Simulation summary

COSe in R3m, No. 160, keeping the COS lattice by MACE-MPA-0+D3(BJ) (machine-learned potential) => elastic constant C11 15.38 GPa, elastic constant C12 12.45 GPa, elastic constant C13 6.48 GPa, elastic constant C33 27.40 GPa, elastic constant C44 -0.22 GPa
LaBr3 in R-3, on the lattice of YBr3 by HSE06+D3 => elastic constant C33 17.83 GPa, elastic constant C44 2.66 GPa, Poisson's ratio (Hill average) 0.401
copper(I) dicyanamide in Pnma, No. 62, (001) in-plane biaxial strain of -1% by r²SCAN (remark: doubtful) => mean electron effective mass 0.68 m_e
Zr3TiNb2Ge4 in Amm2, No. 38 by PET-MAD-S 1.6 (machine-learned potential) => lowest optical phonon at the zone centre (negative if imaginary) 107.4 cm⁻¹
Pb2NiF6 in P-3m1, No. 164 by HSE06 => net magnetic moment 0.22 μB/atom
Sc4In2GaN7 in I4mm, No. 107 by PBEsol => volume 11.4 Å³/atom
Mn3Sn2 in Pnma, No. 62, (001) in-plane biaxial strain of -2.25% by HSE12 => net magnetic moment 2.53 μB/atom
Cs2NaLi2Br5 in P1, No. 1, Cm atomic arrangement by PBEsol => energy relative to the C2/m order 42.66 meV/atom
LaFeSi3 in I4mm, No. 107, -3% [110] uniaxial strain by PBEsol+DMFT => calculated band gap 0.00 eV
Sc8VCu2 in C2/m, No. 12 by MACE-MPA-0 (machine-learned potential) => bulk modulus 67 GPa
GaAl2BAs4 in Imm2, No. 44 by LDA => density of states within about 0.2 eV of the Fermi level 0.317 states/eV per atom
CaNb2S6 in C2/m by r²SCAN => density 3.147 g/cm³, mean distance to the nearest neighbour 2.363 Å, lattice constant a 11.95 Å, lattice constant b 4.620 Å, lattice constant c 8.838 Å, β of the conventional cell 115.2 °